According to PBEsol, Bi5Sb3Te12 in Pm has an energy of formation of -0.13 eV/atom.
At the MACE-MPA-0 (machine-learned potential) level, Pb2TiZrO6 in I4mm, no. 107 shows an energy of formation of -2.52 eV/atom.
According to PET-OMat-S (machine-learned potential), MnFePd2 in P4/mmm, no. 123 (remark: not the ground state) has an energy of formation of -0.10 eV/atom.
At the PBE level, Nb3V2N5 in Amm2, no. 38 (remark: doubtful: it includes the strain energy of another functional's geometry) shows an energy of formation of -1.30 eV/atom.